DFT results

formula & system & theory & remark & ΔE vs. Pca2_1 [meV per formula unit] \\
\hline
holmium-doped tetragonal HfO2 (space group P42/nmc) with Ho on 18.8% of its cation sites and compensating vacancies on 4.69% of its O sites & stress-free, one quasi-random Hf26Ho6O61 cell & DFT-PBEsol & the same calculation in r2SCAN+rVV10 missed its lab check; the polar phase is strongly distorted; the tetragonal cell is distorted, and is tetragonal only on average; nearer to cubic than to tetragonal & -47.4 \\